Calculated properties

silicon (Si), Zn–Li defect pair (Zn<sub>Si</sub>–Li<sub>i</sub>), charge -1, C3v symmetry, atom: the defect's Li, with 1 Zn and 9 Si as neighbours / r²SCAN / Einstein wavenumber ν̃_E in the stiffest direction with the remaining atoms held fixed 434 cm^-1 / Einstein wavenumber along the intermediate principal axis (all other atoms fixed) 383 cm^-1 / Einstein wavenumber along the softest principal axis (all other atoms fixed) 381 cm^-1 / highest local vibrational mode (LVM) frequency with only this atom allowed to move (64-site supercell, single-k-point sampling) 442 cm^-1
free-standing monolayer WSi2N4 / rev-vdW-DF2 / theoretical band gap energy 2.08 eV
aluminum nitride (AlN), P substitutional on N (P<sub>N</sub>), charge state +1, 1 unpaired electron / GGA-PBEsol (remark: sensitive to a small gap between the defect's levels) / spring constant for stretching between phosphorus and the closest aluminum atom 10.7 eV/Å² / radial P–Al force constant k<sub>r</sub> (2nd closest neighbouring Al atom) 9.8 eV/Å² / spring constant for stretching between phosphorus and the 3rd closest aluminum atom 7.5 eV/Å² / P–Al stretching force constant for the 4th nearest Al atom 8.8 eV/Å²
suspended 6-cation-layer-thick TiO<sub>2</sub> membrane cut parallel to the (001) plane of anatase (I41/amd), after in-plane lattice relaxation, areas referred to the as-cut slab, bare surfaces / one-shot HSE06 on r2SCAN+rVV10 orbitals and geometries (remark: not checked against measurements; one-shot gaps come out too wide in this compound; the k-mesh can miss a band edge) / electron affinity E<sub>vac</sub> − E<sub>C</sub> (avg. of both sides) 3.80 eV / theoretical bandgap energy (counting any surface states) 4.5 eV
gas-phase reaction InF2Cl → InFCl + F / PBE0-D3(BJ) (remark: not checked against measurements) / bond-breaking enthalpy at 298 K 416.0 kJ/mol / entropy of reaction at 298 K and 1 bar 139 J/(mol K)
protolytic ligand substitution of TiBr4(g) with (CH3)2NNH2(g) that produces Ti(CH3N(CH3)NH)Br3(g) and releases HBr(g) / ωB97X-D3(BJ) / activation entropy ΔS‡ at 298 K and 1 bar for the singlet pathway from isolated reactants -182.7 J/(mol K) / ZPE(TS) − ΣZPE(isolated reactants) for the singlet path -3.1 kJ/mol
S at the Σ13 (320)[001] symmetric tilt grain boundary in fcc Cu, substituting on the most compressed Cu site, one solute atom per 0.69 nm² / r²SCAN (remark: this method missed its lab check) / dopant or impurity segregation energy, bulk Cu substitutional site as zero (negative if trapped) -0.88 eV
the gas-phase dissociation Si(CH2SiMe3)F3 → SiF3 + CH2SiMe3 / ωB97M-V//ωB97X-D3(BJ) (remark: not checked against measurements) / bond dissociation energy at 0 K 4.50 eV
gas-phase dissociative electron attachment e⁻ + InH2(SMe) → InH2 + SMe⁻ / B2GP-PLYP-D3(BJ)//ωB97X-D3(BJ) (remark: not checked against measurements) / thermodynamic threshold energy at 0 K 1.40 eV
amorphous InGaZnO4, Ga atom (bonded to 4 O; 3.29 Å from the defect) at an O vacancy holding one H (charge -1; as H on metal; the missing O was bonded to 1 In, 1 Ga and 1 Zn; nearest metals In at 1.6 Å, Ga at 1.7 Å, Zn at 2.5 Å, Zn at 2.7 Å and Ga at 3.7 Å) / HSE06 on r2SCAN geometries (remark: such values missed their lab check; a learned potential made the glass; metals trap two of the electrons, and in HSE06 such forms are almost never as stable as charge +1) / quadrupole interaction constant C_Q of the ⁷¹Ga nucleus 9.4 MHz
dried a-SiO<sub>2</sub> slab with a free OH coverage of 1.4 nm⁻² and strained Si exposed at the surface, O atom (in CH3O; bonded to C, and to Si of the surface; accepting an H bond from O) of reacted Hf(OMe)4 (split into C3H9HfO3 (on O and Si) and CH3O (on Si)), adsorbed at an areal density of 0.69/nm² / PBEsol ΔSCF on r2SCAN+rVV10 geometries (remark: its lab check passed, but had no case like this; one small patch, and a learned potential made the glass; the surface is metastable, as it has a lower form; other products may be lower) / O 1s BE (vs. E<sub>vac</sub> of the adsorbate-free surface, one-point calibration to experiment) 538.09 eV / E<sub>B</sub>(O 1s) − E<sub>B</sub>(substrate O 1s) -0.08 eV
aluminum (Al) in Fm-3m, decohesion at a (111) layer of magnesium atoms substituting for aluminum, Γ_Mg = 3.63 nm⁻² (1 per 4 primitive 2D cells), cell charge q = 0, cleavage between atomic planes spaced by 2.30 Å, pre-cleavage state with Mg in the host / r²SCAN / q<sub>Bader</sub>(Mg) 1.50 e / closest Mg-Al contact 2.82 Å / length increase ΔL perpendicular to the sheet 0.11 Å
the Rh adatom on Rh/Si-terminated MnP-type RhSi(010), ideal cut / RPBE (remark: the same calculation in r2SCAN missed its lab check on pure metals' adatoms) / hopping barrier along [100] 0.93 eV / ΔE<sub>f</sub> + ΔE<sub>m</sub> for diffusive transport along [100], stoichiometric crystal at 300 °C 1.27 eV
amorphous In-Ga oxide (In:Ga = 3:1), H on metal at an O vacancy holding two H (charge 0) / HSE06 on r2SCAN geometries (remark: such values missed their lab check, which had only other elements; a learned potential made the glass) / site-averaged ²H NMR quadrupolar coupling magnitude C_Q (8 sites) 0.071 MHz / ²H nuclear quadrupole coupling constant C_Q (absolute value, minimum over 8 sites) 0.038 MHz / maximum magnitude of the ²H quadrupolar coupling constant C_Q over 8 sites 0.108 MHz / 1σ spread in the magnitude of C_Q(²H) across 8 sites 0.025 MHz
Zn and W co-doped wurtzite GaN (25% and 8.33% of cation sites, respectively), unstressed, disorder represented by a single Ga<sub>32</sub>Zn<sub>12</sub>W<sub>4</sub>N<sub>48</sub> quasirandom cell / HSE06 (remark: this method missed its lab check) / theoretical bandgap energy (counting any defect levels) 1.4 eV
Ru(0001) (clean surface), reaction HfCp(NMe2)3 → C11H22HfN3* + H* (by C-H scission; HfCp(NMe2)3 = (cyclopentadienyl)tris(dimethylamido)hafnium) at a full inhibitor layer of hexanethiol (bound by HexSH → C6H13S* + ½ H2; 5.7 per nm²), at a gas pressure of 10 Pa, in a 1.57 nm² simulation cell / transition-state theory on optB88-vdW//r2SCAN+rVV10 (remark: not checked against measurements; from a constrained structure, not a true saddle; the final products' energy is unknown; the inhibitors move aside, over an unknown barrier; with estimated vibrations) / base-10 logarithm of the per-site net rate in s⁻¹ at 150 °C, assuming no competing reactions -94.4 / base-10 logarithm of the per-site net rate in s⁻¹ at 250 °C, assuming no competing reactions -77.7 / base-10 logarithm of the per-site net rate in s⁻¹ at 350 °C, assuming no competing reactions -66.3